DFT results

Crystal, Case, Theory, Remark, Energy relative to AbC AcA stacking [meV per unit cell], Interlayer spacing between the facing atomic planes [Å], Electrostatic potential step (vacuum above minus below) [mV]
antiparallel bilayer of H-WTe2 on SnS2 in AbC CbC stacking, "bottom-up stacking notation, uppercase anions, strained into a commensurate 1×1 cell", r2SCAN+rVV10, "not checked against measurements; rough, as the gap is nearly or fully closed", 85.23, 3.971, 177.1